[rVV10] ZrSn2Se6 (R-3), (0001) in-plane biaxial strain of -2.4%: N(E) within ~0.2 eV of E_F = 0.258 states/eV per atom, E_strained − E_unstrained = 7.820 meV atom⁻¹, mean in-plane normal stress in the tension-positive convention = -2.063 GPa
[DFT-r2SCAN] CuLa5 (P4/mmm): volume per atom = 32.8 Å³/atom
[LDA+SOC] AlLiMg2Se4 (Cm) (remark: doubtful: it includes the strain energy of another functional's geometry): ΔE_f = -1.12 eV per atom
[DFT-HSE06] Au5Nb (Cmmm) (remark: doubtful: the average over energy may be far from the value at the Fermi level itself, and can even change the other way): N(E) within ~0.2 eV of E_F = 0.618 states/eV per atom